Computed values

diamond cubic silicon, In–vacancy pair (V_Si–In_Si), charge -1, spin 1, about D3d symmetry, nucleus: Si with 4 Si at 2.35 to 2.36 Å, 3.91 Å from the atom with the most spin, mean of 12 alike by r2SCAN on HSE06 geometries -> atomic spin population (Voronoi partitioning) 0.019 electrons